{"formula": "NaLi7B4O10", "sg": "P1", "xc": "DFT-PBE", "mean separation ⟨d⟩ between lithium and its 4 closest neighbors [Å]": 2.041}